{"compound": "Be3 Ru2", "space_group": "No. 127", "method": "r2SCAN", "real part of the dielectric function at 633 nm": 3.8, "optical dielectric constant (imaginary part, 633 nm)": 26}
{"compound": "As1 Au1 Sc2", "space_group": "No. 63", "method": "r2SCAN", "nearest-neighbour bond length d(Sc–As) [Å]": 2.64, "nearest-neighbour bond length d(Sc–Au) [Å]": 2.78}
{"compound": "P1 Sc4 Se3", "space_group": "No. 65", "method": "r2SCAN", "worst-axis ρ_0λ [×10⁻¹⁶ Ω m²]": 23.1}
{"compound": "Al1 In2 Sb1 Se6", "space_group": "No. 15", "method": "r²SCAN+rVV10", "In 5s orbital occupancy per atom": 1.0, "occupied In 5s band center relative to the valence band maximum [eV]": -6.03, "In 5p orbital occupancy per atom": 1.5, "Al 3p orbital occupancy per atom": 1.7, "Sb 5s orbital occupancy per atom": 1.9, "occupied Sb 5s band center relative to the valence band maximum [eV]": -7.94}
{"compound": "C12H10Br2CdN4S4", "space_group": "P21212", "method": "r²SCAN+rVV10", "average Cd Bader charge [e]": 1.00, "average C Bader charge [e]": 0.24, "average N Bader charge [e]": -1.37, "average H Bader charge [e]": 0.23, "average S Bader charge [e]": 0.15, "average Br Bader charge [e]": -0.63}
{"compound": "MgIr2Ga", "space_group": "Fm-3m", "method": "r2SCAN", "real part of the dielectric function at 633 nm": 3.1, "optical dielectric constant (imaginary part, 633 nm)": 12}
{"compound": "Ag5Te3", "space_group": "I4/mcm", "method": "r²SCAN+rVV10", "C_abs/V of a small sphere in water (400–700 nm) [μm²/μm³]": 9.5, "C_abs/V of a small sphere in water (700–1350 nm) [μm²/μm³]": 4.9}
{"compound": "Ra2CuO2Br", "space_group": "R-3m", "method": "r²SCAN+rVV10", "effective mass of holes in the a–b plane [m₀]": 7.1}